Simulation summary

Compound & Space group & Functional & Result \\
\hline
Ba3Th2PuN6 & C2/m & r2SCAN & Pu spin moment magnitude (with SOC) 3.50 μ_B; net spin magnetisation including spin-orbit coupling 3.83 μB per formula unit \\
ZrSeS & P21/m, monoclinic & r²SCAN+rVV10 & Zr 4d orbital occupancy per atom 2.6; Se 4p orbital occupancy per atom 4.5; DOS-weighted average of E − E_VBM over occupied Se 4p states -2.20 eV; S 3p orbital occupancy per atom 4.6; DOS-weighted average of E − E_VBM over occupied S 3p states -2.77 eV \\